Computed values

Formula, Symmetry, Case, Method, Result
HP3-silicon disulfide, -, -, phonons at Γ and the response to a field (r²SCAN), static dielectric constant used in AMSET 7.1; effective polar-optical-phonon (POP) energy 53 meV
Bi2CoY6, P-62m, -, revTPSS, crystallographic density D_x 6.85 g/cc; density of states at the Fermi energy 1.46 per eV per atom
Co6LiGe6(10-10), P6/mmm, -, r²SCAN, surface energy per unit area 1.6 J m-2
Mg3MoO6, R-3, -, HSE06, calculated energy gap 3.8 eV
Ga5Tl3Te8, P422, -, r²SCAN, volume 31 Å^3/atom
BaSnSb2, I4/mcm, -, "r²SCAN+rVV10, harmonic", RMS displacement of Sn along one axis at 298 K (r2SCAN+rVV10) 0.1137 Å
lanarkite-type dilead molybdate, -, -, r²SCAN+rVV10, bulk modulus B_0 40 GPa
TiB, Pnma, (211) surface, r²SCAN, surface energy per unit area 3.0 J m-2